K3Pr2PmSe6 [C2/m] was studied in r2SCAN+rVV10, where its formation energy equals -2.03 eV/atom.

Within DFT-r2SCAN, Y2TiIr3Si4 [P-4m2] is found to have a formation energy of -1.03 eV/atom.

Within DFT-r2SCAN, Li3CrH7 [Cm] is found to have a formation energy of -0.25 eV/atom.

Ag5AuTe6 [P-1] was studied in r2SCAN+rVV10, where its formation energy equals -0.03 eV/atom.

Within DFT-r2SCAN, ScZr5C6 [C2/m] is found to have a formation energy of -0.91 eV/atom.

Nb6MoIn [Pm-3] was studied in DFT-r2SCAN, where its formation energy equals -0.06 eV/atom.

Within r2SCAN+rVV10, RbK2AgBr5 [Cmc21] is found to have a formation energy of -1.39 eV/atom.

Ba7Bi2AsO2 [I4/mmm] was studied in r2SCAN+rVV10, where its formation energy equals -1.72 eV/atom.

Within DFT-r2SCAN, CoRu2Ga3 [P4/mmm] is found to have a formation energy of -0.28 eV/atom.

Within r2SCAN+U, CsNaPuF6 [P-31c] is found to have a formation energy of -3.49 eV/atom.

Ba4CaU3O12 [C2/m] was studied in r2SCAN+U, where its formation energy equals -3.48 eV/atom.

Ra4PBr4 [C2/m] was studied in r2SCAN+rVV10, where its formation energy equals -1.92 eV/atom.

Within DFT-r2SCAN, Ti2CAs [P63/mmc] is found to have a formation energy of -1.01 eV/atom.

Mg4NiGa [C2/c] was studied in DFT-r2SCAN, where its formation energy equals -0.12 eV/atom.

BaWN3 [C2/m] was studied in DFT-r2SCAN, where its formation energy equals -0.79 eV/atom.

Na3Ag5F8 [R-3m] was studied in DFT-r2SCAN, where its formation energy equals -1.81 eV/atom.

RbCdPO4 [P21/m] was studied in DFT-r2SCAN, where its formation energy equals -2.18 eV/atom.

Within DFT-r2SCAN, ThMoB4 [Cmmm] is found to have a formation energy of -0.60 eV/atom.

Within DFT-r2SCAN, Ba5CmO6 [C2/m] is found to have a formation energy of -2.79 eV/atom.

Ag5Se2S [Imm2] was studied in DFT-r2SCAN, where its formation energy equals -0.07 eV/atom.

Within DFT-r2SCAN, Y4InGaO [Cmcm] is found to have a formation energy of -1.30 eV/atom.

Sc5Zn2Te [I4/mcm] was studied in DFT-r2SCAN, where its formation energy equals -0.54 eV/atom.

Within r2SCAN+rVV10, Tl2PtI5 [Fmmm] is found to have a formation energy of -0.36 eV/atom.

ScHf3C2S2 [P3m1] was studied in DFT-r2SCAN, where its formation energy equals -1.51 eV/atom.

Within DFT-r2SCAN, Mn2Pd3Cu2 [C2/m] is found to have a formation energy of -0.32 eV/atom.

Within DFT-r2SCAN, KBH4 [P42/nmc] is found to have a formation energy of -0.46 eV/atom. As measured, KBH4 (Fm-3m) has a formation enthalpy of -54.7 kcal/mol (298 K, solution calorimetry).

Within DFT-r2SCAN, Mn2FeIr [I-4m2] is found to have a formation energy of -0.25 eV/atom.

Within DFT-r2SCAN, Lu4B3C4 [P-1] is found to have a formation energy of -0.65 eV/atom.

AlIrBr6 [C2] was studied in r2SCAN+rVV10, where its formation energy equals -0.83 eV/atom.

Y3Mg2CrS8 [R-3m] was studied in DFT-r2SCAN, where its formation energy equals -1.90 eV/atom.

Within DFT-r2SCAN, Ca3Pt3Ge [C2/m] is found to have a formation energy of -0.95 eV/atom.

Within r2SCAN+U+rVV10, MnGe2Br6 [C2/m] is found to have a formation energy of -0.78 eV/atom.